Calculations on Zn8CdMgO10 (No. 65) with r2SCAN meta-GGA yield a formation energy referenced to the I4/mmm phases of MgZn4O5 and CdZn4O5 of 11.77 meV per atom.